Relaxed structures from a DFT study of Si2Cl6 adsorbed on Ni/Si-terminated NiSi(111) precovered with 7.8 Ni per nm²

They can include metastable forms and reference structures, such as a clean host or a free molecule. Learned potentials proposed many of the starting structures, and made any amorphous part.

A slab (Cl6Ni51Si50), relaxed in rev-vdW-DF2 with the first 51 atoms held:
107
Lattice="12.2077 0 0 -3.6401 9.4845 0 0 0 27.5" pbc="T T F"
Si 10.925 0.632 6
Si 5.643 3.794 6
Si 0.36 6.955 6
Ni 10.224 2.833 6.214
Ni 4.942 5.995 6.214
Ni -0.341 9.156 6.214
Si 5.426 0.475 6.349
Si 0.144 3.637 6.349
Si 7.069 6.798 6.349
Si 1.746 1.488 6.425
Si 8.671 4.65 6.425
Si 3.389 7.811 6.425
Ni 3.874 2.291 6.56
Ni -1.409 5.453 6.56
Ni 5.516 8.614 6.56
Si 8.455 1.331 6.774
Si 3.172 4.492 6.774
Si -2.11 7.654 6.774
Ni 6.365 2.25 7.511
Ni 1.083 5.412 7.511
Ni 8.008 8.573 7.511
Ni -0.119 1.743 7.78
Ni 6.806 4.905 7.78
Ni 1.523 8.066 7.78
Si 9.998 2.662 8.517
Si 4.716 5.824 8.517
Si -0.567 8.985 8.517
Ni 2.372 1.702 8.731
Ni 9.297 4.863 8.731
Ni 4.015 8.025 8.731
Si 6.102 0.357 8.942
Si 4.499 2.505 8.866
Si 0.82 3.518 8.942
Si -0.783 5.667 8.866
Si 7.745 6.68 8.942
Si 6.142 8.828 8.866
Ni 8.229 1.16 9.077
Ni 2.947 4.321 9.077
Ni -2.336 7.483 9.077
Si 0.603 0.2 9.291
Si 7.528 3.361 9.291
Si 2.246 6.522 9.291
Ni 10.721 1.119 10.028
Ni 5.438 4.28 10.028
Ni 0.156 7.441 10.028
Ni 4.236 0.612 10.296
Ni -1.046 3.773 10.296
Ni 5.879 6.934 10.296
Si 2.147 1.531 11.033
Si 9.072 4.692 11.033
Si 3.789 7.854 11.033
Ni 6.734 0.583 11.233
Ni 1.452 3.732 11.239
Ni 8.381 6.9 11.21
Si 8.873 1.377 11.449
Si 5.214 2.386 11.422
Si -0.06 5.547 11.43
Si -1.694 7.694 11.431
Si 6.868 8.713 11.412
Si 3.592 4.534 11.456
Ni 0.414 0.047 11.626
Ni 7.34 3.2 11.63
Ni 2.061 6.355 11.634
Si -0.367 2.237 11.794
Si 6.574 5.394 11.761
Si 1.3 8.559 11.786
Ni -0.795 9.461 12.578
Ni 3.368 2.558 12.732
Ni 9.73 3.137 12.66
Ni -1.925 5.72 12.72
Ni 4.46 6.312 12.653
Ni 5.004 8.883 12.699
Si 6.496 0.295 13.522
Si 1.149 3.438 13.522
Si 8.13 6.596 13.48
Ni 5.806 2.474 13.671
Ni 0.495 5.658 13.702
Ni 7.436 8.823 13.663
Ni 6.426 5.036 13.939
Ni -0.539 1.887 13.987
Si -0.993 7.376 14.012
Ni 1.128 8.223 13.973
Si 0.951 0.151 14.085
Si 9.54 1 14.085
Si 7.859 3.269 14.137
Si 4.324 4.152 14.074
Si 2.579 6.472 14.136
Si 5.869 7.328 14.298
Si 4.202 1.021 14.409
Si -1.127 4.185 14.391
Ni 2.128 1.936 14.82
Ni 9.019 5.097 14.846
Ni 3.824 8.254 14.808
Ni 2.383 4.434 15.089
Ni -2.928 7.639 15.12
Ni 7.586 1.294 15.385
Ni 4.465 5.929 15.391
Ni -0.899 9.12 15.369
Ni 9.67 2.752 15.457
Cl 3.643 9.007 16.831
Cl 8.955 6.281 17.004
Si 7.961 2.638 17.183
Cl 5.495 5.64 17.508
Cl 10.055 2.695 17.823
Si 7.47 4.896 17.811
Cl 6.962 1.944 18.913
Cl 7.736 5.263 19.818

A slab (Cl6Ni51Si50), relaxed in rev-vdW-DF2 with the first 51 atoms held:
107
Lattice="12.2077 0 0 -3.6401 9.4845 0 0 0 27.5" pbc="T T F"
Si 10.925 0.632 6
Si 5.643 3.794 6
Si 0.36 6.955 6
Ni 10.224 2.833 6.214
Ni 4.942 5.995 6.214
Ni -0.341 9.156 6.214
Si 5.426 0.475 6.349
Si 0.144 3.637 6.349
Si 7.069 6.798 6.349
Si 1.746 1.488 6.425
Si 8.671 4.65 6.425
Si 3.389 7.811 6.425
Ni 3.874 2.291 6.56
Ni -1.409 5.453 6.56
Ni 5.516 8.614 6.56
Si 8.455 1.331 6.774
Si 3.172 4.492 6.774
Si -2.11 7.654 6.774
Ni 6.365 2.25 7.511
Ni 1.083 5.412 7.511
Ni 8.008 8.573 7.511
Ni -0.119 1.743 7.78
Ni 6.806 4.905 7.78
Ni 1.523 8.066 7.78
Si 9.998 2.662 8.517
Si 4.716 5.824 8.517
Si -0.567 8.985 8.517
Ni 2.372 1.702 8.731
Ni 9.297 4.863 8.731
Ni 4.015 8.025 8.731
Si 6.102 0.357 8.942
Si 4.499 2.505 8.866
Si 0.82 3.518 8.942
Si -0.783 5.667 8.866
Si 7.745 6.68 8.942
Si 6.142 8.828 8.866
Ni 8.229 1.16 9.077
Ni 2.947 4.321 9.077
Ni -2.336 7.483 9.077
Si 0.603 0.2 9.291
Si 7.528 3.361 9.291
Si 2.246 6.522 9.291
Ni 10.721 1.119 10.028
Ni 5.438 4.28 10.028
Ni 0.156 7.441 10.028
Ni 4.236 0.612 10.296
Ni -1.046 3.773 10.296
Ni 5.879 6.934 10.296
Si 2.147 1.531 11.033
Si 9.072 4.692 11.033
Si 3.789 7.854 11.033
Ni 6.735 0.571 11.239
Ni 1.456 3.739 11.21
Ni 8.377 6.906 11.233
Si 5.223 2.385 11.43
Si 3.588 4.533 11.431
Si -0.057 5.551 11.412
Si -1.692 7.699 11.449
Si 6.857 8.709 11.422
Si 8.875 1.372 11.456
Ni 0.415 0.039 11.63
Ni 7.344 3.193 11.634
Ni 2.056 6.37 11.626
Si -0.351 2.232 11.761
Si 6.583 5.397 11.786
Si 1.275 8.56 11.794
Ni 4.488 6.3 12.578
Ni 3.358 2.558 12.72
Ni 9.743 3.15 12.653
Ni -1.921 5.721 12.7
Ni 5.01 8.881 12.731
Ni -0.835 9.459 12.66
Si 6.432 0.275 13.522
Si 1.205 3.434 13.479
Si 8.139 6.618 13.523
Ni 5.777 2.495 13.701
Ni 0.512 5.66 13.663
Ni 7.449 8.796 13.671
Ni -0.499 1.873 13.939
Si 4.29 4.213 14.012
Ni 6.412 5.061 13.973
Ni 1.103 8.209 13.986
Si 0.934 0.106 14.139
Si 9.607 0.989 14.073
Si 7.862 3.309 14.136
Si 2.594 6.473 14.085
Si -1.024 7.322 14.085
Si -1.055 4.166 14.299
Si 4.156 1.023 14.39
Si 5.845 7.343 14.408
Ni 2.094 1.934 14.846
Ni 9.107 5.091 14.808
Ni 3.771 8.258 14.82
Ni 7.666 1.271 15.089
Ni 2.355 4.476 15.119
Ni 9.748 2.766 15.391
Ni 4.384 5.957 15.369
Ni 9.231 7.615 15.387
Ni -0.894 9.074 15.457
Cl 8.921 5.843 16.831
Cl 2.025 3.119 17.005
Si -2.597 8.957 17.186
Cl 10.775 2.467 17.507
Si 0.544 1.731 17.813
Cl -0.501 9.023 17.82
Cl 8.624 8.259 18.921
Cl 0.806 2.1 19.82

A slab (Cl6Ni51Si50), relaxed in rev-vdW-DF2 with the first 51 atoms held:
107
Lattice="12.2077 0 0 -3.6401 9.4845 0 0 0 27.5" pbc="T T F"
Si 10.925 0.632 6
Si 5.643 3.794 6
Si 0.36 6.955 6
Ni 10.224 2.833 6.214
Ni 4.942 5.995 6.214
Ni -0.341 9.156 6.214
Si 5.426 0.475 6.349
Si 0.144 3.637 6.349
Si 7.069 6.798 6.349
Si 1.746 1.488 6.425
Si 8.671 4.65 6.425
Si 3.389 7.811 6.425
Ni 3.874 2.291 6.56
Ni -1.409 5.453 6.56
Ni 5.516 8.614 6.56
Si 8.455 1.331 6.774
Si 3.172 4.492 6.774
Si -2.11 7.654 6.774
Ni 6.365 2.25 7.511
Ni 1.083 5.412 7.511
Ni 8.008 8.573 7.511
Ni -0.119 1.743 7.78
Ni 6.806 4.905 7.78
Ni 1.523 8.066 7.78
Si 9.998 2.662 8.517
Si 4.716 5.824 8.517
Si -0.567 8.985 8.517
Ni 2.372 1.702 8.731
Ni 9.297 4.863 8.731
Ni 4.015 8.025 8.731
Si 6.102 0.357 8.942
Si 4.499 2.505 8.866
Si 0.82 3.518 8.942
Si -0.783 5.667 8.866
Si 7.745 6.68 8.942
Si 6.142 8.828 8.866
Ni 8.229 1.16 9.077
Ni 2.947 4.321 9.077
Ni -2.336 7.483 9.077
Si 0.603 0.2 9.291
Si 7.528 3.361 9.291
Si 2.246 6.522 9.291
Ni 10.721 1.119 10.028
Ni 5.438 4.28 10.028
Ni 0.156 7.441 10.028
Ni 4.236 0.612 10.296
Ni -1.046 3.773 10.296
Ni 5.879 6.934 10.296
Si 2.147 1.531 11.033
Si 9.072 4.692 11.033
Si 3.789 7.854 11.033
Ni 6.733 0.579 11.235
Ni 1.454 3.74 11.221
Ni 8.357 6.899 11.257
Si 5.221 2.389 11.43
Si 3.583 4.523 11.433
Si -0.066 5.545 11.427
Si -1.71 7.7 11.414
Si 6.846 8.712 11.41
Si 8.872 1.372 11.45
Ni 0.402 0.042 11.602
Ni 7.344 3.202 11.643
Ni 2.053 6.365 11.626
Si -0.346 2.243 11.773
Si 6.558 5.391 11.801
Si 1.3 8.555 11.784
Ni 4.467 6.289 12.588
Ni -0.817 9.463 12.619
Ni 3.358 2.555 12.728
Ni 9.752 3.136 12.652
Ni -1.932 5.734 12.725
Ni 5.003 8.873 12.735
Si 6.457 0.281 13.516
Si 1.208 3.467 13.512
Si 8.107 6.581 13.552
Ni 7.454 8.772 13.646
Ni 5.779 2.492 13.704
Ni 0.502 5.672 13.677
Si -0.975 7.424 13.933
Si 0.938 0.085 14.029
Si 9.63 1 14.034
Ni -0.477 1.876 13.953
Si 4.275 4.212 14.028
Ni 6.404 5.05 14.006
Ni 1.132 8.222 13.996
Si 2.579 6.412 14.128
Si 7.853 3.288 14.157
Si -1.083 4.191 14.332
Si 4.187 0.989 14.373
Si 5.802 7.331 14.38
Ni 2.113 1.851 14.763
Ni 9.056 5.049 14.814
Ni 3.739 8.226 14.81
Ni 7.696 1.238 15.093
Ni 2.374 4.389 15.225
Ni -2.869 7.577 15.165
Ni 9.747 2.759 15.401
Ni 4.387 5.944 15.408
Ni -0.928 9.144 15.533
Si 1.834 1.622 16.953
Cl -1.627 7.546 17.01
Cl 1.732 3.84 17.354
Cl 7.304 8.889 17.458
Cl 10.429 2.673 17.59
Si -0.302 1.153 17.984
Cl 3.19 1.162 18.48
Cl -0.157 1.223 20.029

A slab (Cl6Ni51Si50), relaxed in rev-vdW-DF2 with the first 51 atoms held:
107
Lattice="12.2077 0 0 -3.6401 9.4845 0 0 0 27.5" pbc="T T F"
Si 10.925 0.632 6
Si 5.643 3.794 6
Si 0.36 6.955 6
Ni 10.224 2.833 6.214
Ni 4.942 5.995 6.214
Ni -0.341 9.156 6.214
Si 5.426 0.475 6.349
Si 0.144 3.637 6.349
Si 7.069 6.798 6.349
Si 1.746 1.488 6.425
Si 8.671 4.65 6.425
Si 3.389 7.811 6.425
Ni 3.874 2.291 6.56
Ni -1.409 5.453 6.56
Ni 5.516 8.614 6.56
Si 8.455 1.331 6.774
Si 3.172 4.492 6.774
Si -2.11 7.654 6.774
Ni 6.365 2.25 7.511
Ni 1.083 5.412 7.511
Ni 8.008 8.573 7.511
Ni -0.119 1.743 7.78
Ni 6.806 4.905 7.78
Ni 1.523 8.066 7.78
Si 9.998 2.662 8.517
Si 4.716 5.824 8.517
Si -0.567 8.985 8.517
Ni 2.372 1.702 8.731
Ni 9.297 4.863 8.731
Ni 4.015 8.025 8.731
Si 6.102 0.357 8.942
Si 4.499 2.505 8.866
Si 0.82 3.518 8.942
Si -0.783 5.667 8.866
Si 7.745 6.68 8.942
Si 6.142 8.828 8.866
Ni 8.229 1.16 9.077
Ni 2.947 4.321 9.077
Ni -2.336 7.483 9.077
Si 0.603 0.2 9.291
Si 7.528 3.361 9.291
Si 2.246 6.522 9.291
Ni 10.721 1.119 10.028
Ni 5.438 4.28 10.028
Ni 0.156 7.441 10.028
Ni 4.236 0.612 10.296
Ni -1.046 3.773 10.296
Ni 5.879 6.934 10.296
Si 2.147 1.531 11.033
Si 9.072 4.692 11.033
Si 3.789 7.854 11.033
Ni 1.451 3.74 11.235
Ni 8.378 6.902 11.221
Ni 6.715 0.576 11.256
Si 8.855 1.378 11.414
Si 5.203 2.389 11.41
Si -0.062 5.551 11.43
Si -1.699 7.685 11.433
Si 6.859 8.706 11.427
Si 3.589 4.534 11.45
Ni 0.41 0.042 11.626
Ni 7.327 3.204 11.602
Ni 2.061 6.364 11.643
Si -0.343 2.232 11.785
Si 6.579 5.404 11.773
Si 1.275 8.553 11.801
Ni 9.748 3.141 12.62
Ni -0.816 9.451 12.588
Ni 3.36 2.551 12.735
Ni -1.925 5.718 12.728
Ni 4.469 6.298 12.652
Ni 4.992 8.897 12.725
Si 1.173 3.443 13.516
Si 8.133 6.63 13.512
Si 6.463 0.259 13.551
Ni 5.81 2.45 13.646
Ni 0.495 5.655 13.704
Ni 7.426 8.835 13.677
Si 9.59 1.102 13.933
Ni -0.511 1.9 13.997
Si 7.863 3.247 14.028
Si 4.347 4.162 14.034
Ni 6.448 5.039 13.953
Si -1.009 7.374 14.029
Ni 1.12 8.213 14.006
Si 0.936 0.09 14.127
Si 2.569 6.451 14.155
Si 5.842 7.354 14.332
Si 4.159 1.009 14.38
Si -1.096 4.152 14.374
Ni 2.095 1.904 14.809
Ni 9.037 5.014 14.762
Ni 3.772 8.212 14.814
Ni 2.412 4.402 15.092
Ni 7.695 1.255 15.164
Ni 9.298 7.552 15.225
Ni 4.463 5.922 15.4
Ni -0.897 9.106 15.408
Ni 9.636 2.821 15.531
Cl 8.935 1.226 17.01
Si 8.753 4.793 16.951
Cl 8.649 7.01 17.355
Cl 5.657 2.57 17.455
Cl 5.14 5.839 17.589
Si 6.618 4.32 17.981
Cl 10.108 4.33 18.476
Cl 6.763 4.389 20.026

A slab (Cl6Ni51Si50), relaxed in rev-vdW-DF2 with the first 51 atoms held:
107
Lattice="12.2077 0 0 -3.6401 9.4845 0 0 0 27.5" pbc="T T F"
Si 10.925 0.632 6
Si 5.643 3.794 6
Si 0.36 6.955 6
Ni 10.224 2.833 6.214
Ni 4.942 5.995 6.214
Ni -0.341 9.156 6.214
Si 5.426 0.475 6.349
Si 0.144 3.637 6.349
Si 7.069 6.798 6.349
Si 1.746 1.488 6.425
Si 8.671 4.65 6.425
Si 3.389 7.811 6.425
Ni 3.874 2.291 6.56
Ni -1.409 5.453 6.56
Ni 5.516 8.614 6.56
Si 8.455 1.331 6.774
Si 3.172 4.492 6.774
Si -2.11 7.654 6.774
Ni 6.365 2.25 7.511
Ni 1.083 5.412 7.511
Ni 8.008 8.573 7.511
Ni -0.119 1.743 7.78
Ni 6.806 4.905 7.78
Ni 1.523 8.066 7.78
Si 9.998 2.662 8.517
Si 4.716 5.824 8.517
Si -0.567 8.985 8.517
Ni 2.372 1.702 8.731
Ni 9.297 4.863 8.731
Ni 4.015 8.025 8.731
Si 6.102 0.357 8.942
Si 4.499 2.505 8.866
Si 0.82 3.518 8.942
Si -0.783 5.667 8.866
Si 7.745 6.68 8.942
Si 6.142 8.828 8.866
Ni 8.229 1.16 9.077
Ni 2.947 4.321 9.077
Ni -2.336 7.483 9.077
Si 0.603 0.2 9.291
Si 7.528 3.361 9.291
Si 2.246 6.522 9.291
Ni 10.721 1.119 10.028
Ni 5.438 4.28 10.028
Ni 0.156 7.441 10.028
Ni 4.236 0.612 10.296
Ni -1.046 3.773 10.296
Ni 5.879 6.934 10.296
Si 2.147 1.531 11.033
Si 9.072 4.692 11.033
Si 3.789 7.854 11.033
Ni 6.736 0.577 11.228
Ni 1.44 3.738 11.232
Ni 8.376 6.901 11.235
Si 5.216 2.386 11.417
Si 3.571 4.543 11.413
Si -0.072 5.55 11.424
Si 6.861 8.711 11.427
Si 8.869 1.365 11.451
Si -1.693 7.696 11.453
Ni 0.418 0.041 11.637
Ni 7.336 3.204 11.623
Ni 2.05 6.378 11.636
Si -0.369 2.23 11.797
Si 6.579 5.396 11.781
Si 1.288 8.566 11.779
Ni 9.751 3.138 12.599
Ni 4.486 6.296 12.584
Ni -0.814 9.464 12.635
Ni 3.348 2.566 12.713
Ni -1.921 5.728 12.733
Ni 5.007 8.876 12.73
Si 6.469 0.288 13.51
Si 1.16 3.434 13.504
Si 8.089 6.617 13.514
Ni 5.782 2.513 13.664
Ni 0.518 5.643 13.672
Ni 7.429 8.821 13.688
Si 4.292 4.254 13.933
Ni -0.539 1.906 14.002
Ni 6.417 5.073 13.982
Ni 1.151 8.209 13.964
Si 0.93 0.16 14.135
Si 9.559 1.009 14.087
Si 7.856 3.302 14.105
Si 2.601 6.449 14.113
Si -0.949 7.336 14.062
Si 4.19 1.037 14.331
Si -1.111 4.195 14.406
Si 5.821 7.346 14.422
Ni 2.118 1.939 14.824
Ni 9.028 5.095 14.815
Ni 3.76 8.232 14.814
Ni 2.379 4.444 15.107
Ni -2.887 7.6 15.09
Ni 7.61 1.294 15.16
Ni 9.643 2.797 15.379
Ni 4.404 5.913 15.445
Ni -0.858 9.118 15.4
Cl 2.056 3.196 17.088
Cl 6.63 0.814 17.371
Cl 5.15 4.556 17.424
Cl -0.206 8.969 17.666
Si 3.845 3.149 18.213
Si 4.779 0.955 18.321
Cl 3.324 3.721 20.11
Cl 5.119 0.549 20.307
